First-principles data

W3Ta2Si10 (space group C2/m, No. 12) by DFT (r2SCAN) → mass per unit volume 9.59 g/cc, energy relative to the most stable decomposition products 57 meV/atom, crystal binding energy relative to isolated atoms 6.08 eV per atom, D(EF) 0.24 per eV per atom
Sn3CaS4 (space group R3, No. 146) by r2SCANh, of the electrons alone, at long wavelengths → optical birefringence 0.107, index of refraction (n) 3.087